formula, case, method, remark, result
an antiparallel bilayer of H-WTe2 on H-MoTe2 with its upper layer shifted 5/12 of the cell's long diagonal from AbA AcA stacking, "sites lettered from the bottom, anions in capitals, strained to a common lattice, AbA BaB is at 1/3", r²SCAN+rVV10, not checked against measurements, energy relative to AbA BaB stacking 15.67 meV per unit cell; interlayer spacing between the facing atomic planes 3.617 Å; electrostatic potential step (vacuum above minus below) 34.6 mV
an antiparallel bilayer of MoSe2 on WSe2 midway between AbA BaB and AbA CbC stacking, "sites lettered from the bottom, anions in capitals, strained to a common lattice", HSE06-D3(BJ) on r²SCAN+rVV10 geometries, "not checked against measurements; sensitive to the layer spacing, which this method didn't relax", energy relative to AbA BaB stacking 40.83 meV per unit cell
bilayer of H-MoSTe (S-Mo-Te from the bottom) on WSe2 in AbA AcA stacking, "sites lettered from the bottom, anions in capitals, strained to a common lattice", optB86b-vdW, not checked against measurements; sensitive to the choice of valence shells, energy relative to AbA BaB stacking 73.90 meV per unit cell; interlayer spacing between the facing atomic planes 3.655 Å
antiparallel bilayer of WS2 on MoS2 midway between AbA BaB and AbA CbC stacking, "sites lettered from the bottom, anions in capitals, strained to a common lattice", RPA@PBEsol on r²SCAN+rVV10 geometries, "not checked against measurements; sensitive to the layer spacing, which this method didn't relax", energy relative to AbA BaB stacking 18.32 meV per unit cell
a bilayer of MoSSe (Se-Mo-S from the bottom) on MoSe2 midway between AbA BaB and AbA CbC stacking, "sites lettered from the bottom, anions in capitals, strained to a common lattice", rev-vdW-DF2 in Quantum ESPRESSO on VASP's geometries, not checked against measurements; sensitive to the choice of valence shells, energy relative to AbA BaB stacking 22.21 meV per unit cell
bilayer of MoSSe (Se-Mo-S from the bottom) on MoSSe (S-Mo-Se from the bottom) in AbA AcA stacking, "sites lettered from the bottom, anions in capitals", optB86b-vdW, not checked against measurements; sensitive to the choice of valence shells, energy relative to AbA BaB stacking 69.79 meV per unit cell; interlayer spacing between the facing atomic planes 3.768 Å
a bilayer of WSSe (S-W-Se from the bottom) on WSe2 with its upper layer shifted 1/6 of the cell's long diagonal from AbA AcA stacking, "sites lettered from the bottom, anions in capitals, strained to a common lattice, AbA BaB is at 1/3", r²SCAN+rVV10, not checked against measurements, energy relative to AbA BaB stacking 45.37 meV per unit cell; interlayer spacing between the facing atomic planes 3.519 Å; electrostatic potential step (vacuum above minus below) 658.8 mV
bilayer of WSSe (S-W-Se from the bottom) on MoSSe (S-Mo-Se from the bottom) in AbA CbC stacking, "sites lettered from the bottom, anions in capitals, strained to a common lattice", rev-vdW-DF2, not checked against measurements; sensitive to the choice of valence shells, energy relative to AbA BaB stacking 20.90 meV per unit cell; interlayer spacing between the facing atomic planes 3.196 Å
a bilayer of H-WSTe (Te-W-S from the bottom) on WSe2 in AbA CbC stacking, "sites lettered from the bottom, anions in capitals, strained to a common lattice", optB86b-vdW, not checked against measurements; sensitive to the choice of valence shells, energy relative to AbA BaB stacking 39.58 meV per unit cell; interlayer spacing between the facing atomic planes 3.553 Å
a bilayer of WSSe (Se-W-S from the bottom) on MoSe2 midway between AbA BaB and AbA CbC stacking, "sites lettered from the bottom, anions in capitals, strained to a common lattice", LDA, not checked against measurements, energy relative to AbA BaB stacking 33.67 meV per unit cell; interlayer spacing between the facing atomic planes 3.271 Å; electrostatic potential step (vacuum above minus below) -650.4 mV
antiparallel bilayer of WSe2 midway between AbA BaB and AbA CbC stacking, "sites lettered from the bottom, anions in capitals", r²SCAN+rVV10, not checked against measurements, energy relative to AbA BaB stacking 23.64 meV per unit cell; interlayer spacing between the facing atomic planes 3.410 Å
bilayer of WSSe (S-W-Se from the bottom) on WSSe (Se-W-S from the bottom) with its upper layer shifted 5/6 of the cell's long diagonal from AbA AcA stacking, "sites lettered from the bottom, anions in capitals, AbA BaB is at 1/3", r²SCAN+rVV10, not checked against measurements, energy relative to AbA BaB stacking 46.98 meV per unit cell; interlayer spacing between the facing atomic planes 3.454 Å
antiparallel bilayer of MoS2 with its upper layer shifted 7/12 of the cell's long diagonal from AbA AcA stacking, "sites lettered from the bottom, anions in capitals, AbA BaB is at 1/3", r²SCAN+rVV10, not checked against measurements, energy relative to AbA BaB stacking 19.49 meV per unit cell; interlayer spacing between the facing atomic planes 3.223 Å
a bilayer of H-MoSTe (S-Mo-Te from the bottom) on MoSe2 in AbA CbC stacking, "sites lettered from the bottom, anions in capitals, strained to a common lattice", LDA, not checked against measurements, energy relative to AbA BaB stacking 13.62 meV per unit cell; interlayer spacing between the facing atomic planes 2.924 Å; electrostatic potential step (vacuum above minus below) 1278.1 mV; interlayer shear mode of rigid layers 17.9 cm-1; interlayer breathing mode of rigid layers 27.5 cm-1